Computed values

- Si2N2O in Cmc21, B on Si's site next to a vacancy of O, in its lowest form at each charge: DFT-HSE06 (remark: not checked against measurements) acceptor ionization energy (0/-) 3.88 eV, pressure derivative of the (0/-1) level position above the valence-band maximum 3 meV/GPa, pressure coefficient of EC − ε(0/-1) 54 meV/GPa